Calculated properties

R-3m RbLaS2(10-14)/F-43m BeSe(110); r²SCAN+rVV10; work of interfacial separation 0.35 J m-2; shortest distance across the interface 2.05 angstrom; interface dipole potential -0.94 eV
P-6m2 GaSe(0001)/Immm CsO(010); r²SCAN+rVV10; work of interfacial separation 0.29 J m-2; shortest distance across the interface 3.11 angstrom; interface dipole potential 1.28 eV
P-4m2 HgCdTe2(100) [zincblende (110)]/P-3m1 CaMg2Sb2(10-11); r²SCAN+rVV10; work of interfacial separation 0.36 J m-2; shortest distance across the interface 2.84 angstrom; interface dipole potential 0.47 eV
interface between Mo(110) and LaInO3(100); r²SCAN+rVV10 (remark: this method failed its lab check); work of separation (WoS) 2.56 J m-2; work of adhesion (limited to the metal's work of cohesion) 2.56 J m-2; contact angle 104 degrees